Simulation summary

Calculations on IrSrGe3 (I4mm, no. 107) (wavelength: 532, thickness: 10) with PBEsol yield a yellowness b* of 2, a chroma C* of 5, a share of sunlight that a flat surface absorbs of 41 %, a transmittance of daylight through a film 10 nm thick of 31 %, a width of the hyperbolic range of photon energy of 0.00 eV and a contrast of the reflectance between polarisations at 532 nm of 3 points.
With HSE06, we obtain for anti-K2NiF4-type Ca4As2O a magnetic moment of 0.0 μB/atom.
Calculations on GaNaTe2 (Pna2_1, no. 33) with r²SCAN+rVV10 yield a density of 4.61 g/cm³, an energy above competing phases of 27 meV/atom and a cohesive energy of 2.97 eV/atom.
With r²SCAN+rVV10, we obtain for BeLi2Se2 (I-42d, no. 122) a magnetic moment of 0.0 μB/atom.
Calculations on Na2RuONBr5 (Pnma) with r²SCAN+rVV10 yield a formation energy of -0.9 eV/atom.
With phonons alone in PBEsol, at 300 K, we obtain for GaNi4Sr (P-6m2, no. 187) a mean free path of electrons at 300 K of 7.0 nm.
With r²SCAN+rVV10, we obtain for BaBe2Sb2 (P-3m1) a formation energy of -0.4 eV/atom.
Calculations on γ-PdCl2 with rev-vdW-DF2 yield a formation energy of -0.6 eV/atom. In experiments on PdCl2 (phase not stated), the formation enthalpy is -41 kcal/mol (298 K).
Calculations on zinc-blende AlAs (F-43m, no. 216) (carriers: holes) with PBEsol, with the gap widened to HSE06's yield an electronic permittivity with the gap widened to HSE06's of 8.4 and a static permittivity with the gap widened to HSE06's of 10.4.
Calculations on ordered CsTe0.5Se1.5 (Cm, no. 8) with r²SCAN+rVV10 yield a magnetic moment of 0.0 μB/atom.
With r²SCAN+rVV10, we obtain for AlCsH4 (I4_1/amd, no. 141) a density of 2.48 g/cm³, an energy above competing phases of -10 meV/atom and a cohesive energy of 2.62 eV/atom.
Calculations on ScLaF6 (R-3m, no. 166) with r2SCAN yield a density of 4.77 g/cm³ and a cohesive energy of 5.91 eV/atom.